First-principles data

At the rev-vdW-DF2//r2SCAN+rVV10 level, the reaction HfCp2Cl2 → Hf(C5H5)2Cl* + Cl* (HfCp2Cl2 = dichlorobis(cyclopentadienyl)hafnium) at a full inhibitor layer of (dimethylamino)trimethylsilane (bound by SiMe3(NMe2) → SiC5H14N* + ½ H2; 2.0 per nm²), less one molecule per cell, on pristine W(110) (1.48 nm² of surface per supercell) (remark: not checked against measurements) shows a reaction energy before product desorption, relative to the separated reactants of -1.80 eV.
According to r2SCAN+rVV10, the band of the C-H stretch of CH3 bonded to N (one mode per cell) at the reacting site after the step Hf(NEtMe)4 → Hf(NEtMe)3* + NEtMe* on bare α-quartz SiO2(0001), closed by siloxane bridges (computational cell 1.4 nm² in area) (remark: not checked against measurements; the product may have lower forms) has a per-cell infrared absorption intensity for light polarized normal to the surface of 12 km/mol.
At the transition-state theory on optB88-vdW//r2SCAN+rVV10 level, dicarbonyl(methylcyclopentadienyl)(nitrosyl)molybdenum adsorbed on a full inhibitor layer of aniline (bound by aniline + OH* → C6H6N* + H2O; 4.5 per nm²), less one molecule per cell, on amorphous Al₂O₃ surface with an OH density of 7.2 nm⁻² (1.11 nm² of surface per supercell) (remark: not checked against measurements; one patch of a glass that a learned potential made; the slab has a lower form; with estimated vibrations) shows an Arrhenius activation energy of molecular desorption at 250 °C of 0.71 eV, a 150 °C rate constant for desorption as the intact molecule, as log10(k/s⁻¹) of 9.4, a 250 °C rate constant for desorption as the intact molecule, as log10(k/s⁻¹) of 11.0 and a 350 °C rate constant for desorption as the intact molecule, as log10(k/s⁻¹) of 12.1.
According to r2SCAN, an O atom (bonded to 4 In; 3.47 Å from the defect) at interstitial H (charge +1; as a hydroxyl; nearest metals In at 2.5 Å, In at 2.6 Å, In at 2.9 Å, In at 3.1 Å and In at 3.3 Å) in amorphous In2O3 (remark: such values missed their lab check; a learned potential made the glass; the structure isn't a minimum in HSE06) has a C_Q(¹⁷O) of 3.51 MHz and an asymmetry parameter η of the electric field gradient tensor of 0.31.
According to LC-ωPBE-D3(BJ)/SMD//B3LYP-D4, the reaction of SiH(NH₂)₂-NHSiH₃ (H-rich nitride or polysilazane model cluster) with HF₂⁻ in water to break the Si–N bond (with 3 extra explicit water molecules and 1 M etchant, via an associative route) (remark: this method missed its lab check) has a Gibbs free energy of the third intermediate (adduct) relative to the separated reactants at 25 °C of 21.9 kJ mol⁻¹, a free energy of the Si–N bond-breaking transition state TS4 relative to the isolated reactants at 25 °C of 36.5 kJ mol⁻¹ and a G(product complex) − G(separated reactants) at 25 °C of -41.0 kJ mol⁻¹.
At the harmonic transition-state theory on optB88-vdW//rev-vdW-DF2 level, Al(C₂H₅)₃(ads) → Al(C₂H₅)₂(ads) + C₂H₅(ads) on NiAl(110) (Al/Ni termination, Al precoverage 12.8 nm⁻²) (slab area 0.94 × 10⁻¹⁴ cm² per cell) (remark: the same calculation in rev-vdW-DF2 missed its lab check on clean surfaces' barriers; no saddle, as the path falls straight to the products; may be too fast, as any rise to the separated fragments isn't counted) shows a log10 of the probability of reaction per surface impingement from the gas at 300 °C of 0.0.
At the r2SCAN ΔSCF on r2SCAN+rVV10 geometries level, a C atom (bonded to H, 2 C and Ru, and to Ru of the surface) of intact adsorbed Ru(EtCp)2 on RuAl(110) (clean surface) (adsorbed at a surface density of 1.00 × 10¹⁴ per cm²) (remark: its lab check passed, but had no case like this; partly dissociated, with a bond stretched by over 18%; at best metastable, as a reacted form is lower) shows a C 1s BE (vs. EF, one-point calibration to experiment) of 284.77 eV.
According to HSE06 on r2SCAN geometries, an H atom (neighbours Zn at 1.94 Å (which has 4 O), In at 2.17 Å (5 O); nearest O at 2.21 and 2.25 Å) with the most spin in its sphere at interstitial H (charge 0; as H on metal; nearest metals Zn at 1.9 Å, In at 2.2 Å, Ga at 2.2 Å, Ga at 3.1 Å and Ga at 3.3 Å) in amorphous 1:3:2 indium-gallium-zinc oxide (remark: a learned potential made the glass; the structure isn't a minimum in HSE06; this form is never the stable one in HSE06) has a s-channel spin population in the atom's projector augmented-wave sphere of 0.278 electrons.
At the HSE06 ΔSCF on r2SCAN geometries level, an O atom (neighbours Ga at 1.87 Å (which has 4 O), Ga at 1.92 Å (4 O), Ga at 1.92 Å (4 O); 2.65 Å from the defect) at an O vacancy holding one H (charge +1; as H on metal; the missing O was bonded to 2 In and 2 Ga; nearest metals Ga at 2.1 Å, In at 2.2 Å, In at 2.2 Å, Ga at 2.4 Å and In at 3.5 Å) in amorphous 3:2:1 indium-gallium-zinc oxide (remark: not checked against measurements; a learned potential made the glass; without the cell's charged background, about 0.2 eV higher per unit of positive charge) shows an O 1s BE shift vs. mean O BE of the defect-free film of 1.15 eV.
At the HSE06 level, two H at a single O vacancy site in amorphous In Ga Zn oxide with In, Ga and Zn in the atomic ratio 3:1:2 (remark: a learned potential made the glass; not checked against measurements; in r2SCAN it would probably ionise first at some sites; a larger cell would probably lower r2SCAN's barrier at some sites) shows a std. dev. over sites of the min. single-hop barrier height, 2 H on metals → H on metal + OH, q = 0 of 0.26 eV.
According to r2SCAN with HSE06 band edges, aluminum-site tungsten in rhombohedral aluminum fluoride (chemical potentials referenced to the elemental phases) (remark: not checked against measurements) has an energy of defect formation with the Fermi level at the gap centre of 6.89 eV and a lowest-formation-energy charge state at midgap of 1 e.
At the r2SCAN + Boltzmann transport with a constant mean free path level, tetragonal In1 Ru1 Sc2 (P4/mmm) (after r2SCAN structural relaxation) (remark: not checked against measurements) shows a [ρ(B) − ρ(0)]/ρ(0) (orbital, B ⊥ J, mean of three axes, Bλ = 100 T nm) of 1.2 %, a [ρ(B) − ρ(0)]/ρ(0) (orbital, B ⊥ J, mean of three axes, Bλ = 1000 T nm) of 32 %, an orbital magnetoresistance with field parallel to current (average of three axes, B times mean free path = 100 T nm) of 0.26 % and an orbital magnetoresistance with field parallel to current (average of three axes, B times mean free path = 1000 T nm) of 3.4 %.
At the r2SCAN level, an O atom (bonded to 1 In and 2 Ga; 3.68 Å from the defect) at interstitial H (charge -1; as H on metal; nearest metals Ga at 1.5 Å, Ga at 2.5 Å, Zn at 2.8 Å, Ga at 3.3 Å and Ga at 3.4 Å) in low-density a-InGaZnO₄ (ρ = 5.53 g/cm³) (remark: such values missed their lab check; a learned potential made the glass; usually not the lowest form at this charge; includes a lasting rearrangement of the glass) shows a C_Q(¹⁷O) of 5.46 MHz and an asymmetry parameter η of the electric field gradient tensor of 0.69.
At the RPBE on r2SCAN+rVV10 geometries level, one Pd atom on free-standing pristine monolayer GaS (remark: not checked against measurements; a trap on the path costs more to leave) shows a penetration barrier through the sheet from the landing site of 0.73 eV.
At the rev-vdW-DF2 level, CH₃CC* dissociation to CH₂CC* + H* over the Ru/Si-terminated CsCl-type RuSi(110) slab shows a length of the breaking C-H bond in the transition state of 1.63 Å, an absolute value of the transition-state imaginary frequency, frozen slab of 1083 cm⁻¹, a net QTAIM charge on the adsorbate in the transition state of -1.14 e and a change in forward activation energy on including zero-point energy of -0.18 eV.
At the r2SCAN level, Ce-doped polar orthorhombic HfO₂ (Pca2₁) with Ce on 6.25% of cation sites ((111) film, in-plane biaxial strain -3%, a single quasi-random Hf₃₀Ce₂O₆₄ configuration, best (lowest) unconstrained path found for reversing P in 32 f.u.) (remark: not checked against measurements; the path passes a structure below both polar states; the saddle is unconfirmed) shows a switching barrier Eb of 15.9 meV per formula unit.
According to r2SCAN+rVV10, polar orthorhombic (Pca21) HfO2 ((001) film at -3% biaxial strain) has a mean BEC of Hf of 5.21 e and a mean BEC of O of -2.61 e.
According to PBEsol (partly with r2SCAN force constants) + T-matrix and Boltzmann transport, gallium-site tin in gallium antimonide (charge state +1, free-carrier scattering neglected) (remark: the same calculation in r2SCAN missed its lab check on dopants that give free carriers; the defect's scattering is probably a little low; the host's gap nearly or wholly closes in this functional) has a defect density required to reduce the lattice thermal conductivity by 10% at 300 K of 3.6e+19 per cm³ and a defect density required to reduce the lattice thermal conductivity by 50% at 300 K of 6.2e+20 per cm³.
According to r2SCAN, C on Mg's site in MgO (Fm-3m) (charge +2, C relaxed off the site) has a C off-site displacement Δr of 0.95 Å.
According to harmonic transition-state theory on RPBE//rev-vdW-DF2, the decomposition of chemisorbed or physisorbed CH₂CC to surface-bound CHCC and H on Al/Ir-terminated IrAl(110) has a base-10 logarithm of the forward reaction rate constant in s⁻¹ at 200 °C of 0.1, a base-10 logarithm of the forward reaction rate constant in s⁻¹ at 300 °C of 2.4, a base-10 logarithm of the forward reaction rate constant in s⁻¹ at 400 °C of 4.0 and a log10 of the backward rate constant in site⁻¹ s⁻¹ at 300 °C and unit coverages of 6.8.
According to rev-vdW-DF2, CH₂CHC(O)CHCCHC* + O* → CHCHC(O)CHCCHC* + OH* on Ni(111) (remark: not checked against measurements) has a ΔEr (each adsorbed species calculated separately) of 0.31 eV.
According to r2SCAN, a Ga atom (bonded to 5 O; 2.85 Å from the defect) at an O vacancy holding two H (charge 0; as two H on metals; the missing O was bonded to 3 Ga; nearest metals Ga at 2.0 Å, Ga at 2.0 Å, Ga at 2.5 Å, Ga at 3.2 Å and Ga at 3.6 Å) in In-Ga-O in the amorphous phase (In:Ga at. ratio 1:5) (remark: such values missed their lab check; a learned potential made the glass; the sign means little, as η is near 1) has a C_Q (e²qQ/h) of ⁷¹Ga of 17.7 MHz and an asymmetry parameter η of the electric field gradient tensor of 0.99.
According to RPBE on r2SCAN+rVV10 geometries, Cr single atom on defective free-standing 1H-MoSe₂ monolayer with one missing Mo atom (remark: the same calculation in r2SCAN+rVV10 missed its lab check) has a binding energy at the most stable site, relative to the free atom (positive = bound) of 8.59 eV and an energy of the most strongly bound site measured from the adatom state on the pristine sheet of -7.95 eV.
According to r2SCAN, S-doped InAs (F-43m, 6.6×10²⁰ cm⁻³, 3.7% of As sites substituted) (ordered neutral dopants, r2SCAN+rVV10 lattice parameters of the pristine host, spin-orbit coupling neglected) (remark: the same calculation in HSE06 missed its lab check; the Fermi level is uncertain; the sampled k-points may miss some valleys) has a Fermi level position above the VBM of 1.447 eV and a blue shift of the absorption edge of 1.423 eV.
According to scalar-relativistic r2SCAN, the Ta–Bi pair (neutral atoms, isolated) (head-on impact, CM-frame energies, lowest electronic state obtained) (remark: not checked against measurements; lacks spin-orbit coupling, which matters here) has a turning-point distance for a collision energy of 1 eV of 2.072 Å, a turning-point distance for a collision energy of 3 eV of 1.992 Å, a turning-point distance for a collision energy of 10 eV of 1.825 Å, a turning-point distance for a collision energy of 30 eV of 1.592 Å and a turning-point distance for a collision energy of 100 eV of 1.300 Å.
According to PBE0-D3(BJ)//ωB97X-D3(BJ), the homogeneous gas-phase protolytic reaction between IrH(CO)₄ and HCOOH producing Ir(HCOO)(CO)₄ and H₂ (remark: the same calculation in ωB97M-V missed its lab check on transition metals' reaction enthalpies) has an enthalpy change from reactants to products at 298 K of 62.9 kJ mol⁻¹.
At the r2SCAN level, zirconium-site mercury in monoclinic zirconia (total magnetic moment 1 μB for q = -3 and 0 μB for q = -4) (remark: one charge is never the lowest (negative U); it has rearranged away from the named sites; the host also self-traps holes; such energies were too low in their lab check) shows a vertical emission energy for radiative hole capture at charge state -4 of 1.71 eV.
According to RPBE//r2SCAN+rVV10, the reaction Ti(HCOO)* + HCOOH(g) → Ti(HCOO)2* + H* (on O) at a top Ti atom (originally bonded to 5 O) on bare anatase TiO2(101) (1.55 nm² cell) (remark: not checked against measurements; a state may be metastable) has an energy of reaction for ligand uptake of 0.09 eV.
According to HSE06 ΔSCF on r2SCAN geometries, a Zn atom (neighbours O at 1.95, 2.02, 2.05 and 2.05 Å; nearest metal Zn at 2.77 Å) in amorphous Ga-Zn oxide (Ga:Zn = 1:2) (defect-free, quenched sample 1) (remark: not checked against measurements; a learned potential made the glass) has a Zn 2p BE shift vs. mean Zn BE of the defect-free film of 0.16 eV.
According to r2SCAN+rVV10, Nb,N-codoped polar orthorhombic HfO₂ (Pca2₁) with Nb on 12.5% of cation sites and N on 6.25% of anion sites (no applied stress, one SQS realization with cell contents Hf₂₈Nb₄O₆₀N₄) has a mean BEC of Nb of 5.99 e, a mean BEC of Hf of 5.28 e, a mean BEC of O of -2.65 e and a mean BEC of N of -3.13 e.
At the scalar-relativistic r2SCAN level, the Mo–Ba pair (neutral atoms, isolated) (most stable electronic state found within the spin-unrestricted approach) shows an expectation value of the S² operator with the atoms 1.4 Å apart of 2.00, an expectation value of the S² operator with the atoms 1.5 Å apart of 1.01, an expectation value of the S² operator with the atoms 1.6 Å apart of 1.00, an expectation value of the S² operator with the atoms 1.8 Å apart of 1.01, an expectation value of the S² operator with the atoms 2 Å apart of 1.01 and an expectation value of the S² operator with the atoms 2.2 Å apart of 6.03.
According to r2SCAN, an O atom (neighbours Ga at 1.83 Å (which has 4 O), Zn at 1.92 Å (4 O), Zn at 1.98 Å (3 O); 2.83 Å from the defect) at interstitial H (charge -1; as H on metal; nearest metals Zn at 1.6 Å, In at 2.0 Å, In at 2.4 Å, Zn at 2.8 Å and Ga at 3.7 Å) in amorphous 2:1:1 indium-gallium-zinc oxide (remark: not checked against measurements; a learned potential made the glass; usually not the lowest form at this charge; includes a lasting rearrangement of the glass; without the cell's charged background, about 0.2 eV higher per unit of positive charge; with the core hole its sign may differ) has a ΔEB(O 1s, initial state) with respect to the pristine-film O average of -0.54 eV and a defect-induced initial-state shift in the O 1s binding energy of the same atom of -0.58 eV.